1. monoclinic HfO2 (P21/c), Sn on Hf's site next to interstitial Cu, charge 0, spin 1/2, about C1 symmetry, nucleus: Hf with 7 O at 2.02 to 2.26 Å, 3.91 Å from the atom with the most spin: DD-PBE0 on HSE06 geometries (remark: this charge is never the stable one) integrated spin magnetization in the atom's Voronoi volume 0.012 electrons
2. 4H-SiC, pair made of vanadium substituting for Si and Mg substituting for Si, 4H polytype, charge +1, spin 1, on the hexagonal site of Si and the quasi-cubic site of Si, about Cs symmetry, nucleus: Si with 4 C at 1.84 to 1.88 Å, 1.84 Å from the atom with the most spin, mean of 2 alike: HSE06 integrated spin magnetization in the atom's Voronoi volume -0.001 electrons, N_s↑ − N_s↓ in the atom's PAW sphere -0.003 electrons, p-projected spin magnetization within the atom's PAW sphere -0.006 electrons, d-orbital spin population in the atom's PAW sphere 0.007 electrons
3. monoclinic ZrO2 (P21/c), Hf on Zr's site next to Ta on Zr's site, charge 0, spin 1/2, about C1 symmetry, nucleus: Zr with 7 O at 2.05 to 2.29 Å, 3.44 Å from the atom with the most spin: DD-PBE0 on HSE06 geometries integrated spin magnetization in the atom's Voronoi volume 0.013 electrons
4. ordered Hf0.5Zr0.5O2 (Pc, monoclinic), W_Hf–La_Hf complex, polar orthorhombic phase, Hf and Zr in alternate (001) planes, charge -2, spin 3/2, about C1 symmetry, nucleus: W with 6 O at 2.07 to 2.19 Å, part of the defect and with the most spin: PBEsol on HSE06 geometries integrated spin magnetization in the atom's Voronoi volume 1.971 electrons
5. Si, V_Si–Bi_Si complex, charge +1, spin 1, about Cs symmetry, nucleus: Bi with 3 Si at 2.74 to 2.77 Å, part of the defect, 3.31 Å from the atom with the most spin: DD-PBE0 on HSE06 geometries (remark: the ground state is unsure) integrated spin magnetization in the atom's Voronoi volume 0.052 electrons
6. Ge, H_i–C_Ge complex, at the measured lattice, charge 0, spin 1/2, about C3v symmetry, nucleus: Ge with 4 Ge at 2.41 to 2.45 Å, 2.41 Å from the atom with the most spin, mean of 3 alike: HSE06 integrated spin magnetization in the atom's Voronoi volume 0.022 electrons, N_s↑ − N_s↓ in the atom's PAW sphere -0.001 electrons, d-orbital spin population in the atom's PAW sphere 0.005 electrons